Calculated properties

compound, symmetry, method, result
CsLuGaF7, P4mm, DFT-r2SCAN, atomic volume 18 Å³/atom
monoclinic SrSiN2, "P21/c, no. 14", DFT-r2SCAN, "clamped-ion dielectric permittivity ε(∞) 4.43; lowest optic-mode frequency ω_opt,min 91 cm⁻¹; top of the phonon spectrum at Γ with the LO–TO correction applied 1087 cm⁻¹; 1/ε_∞ − 1/ε_0 0.157"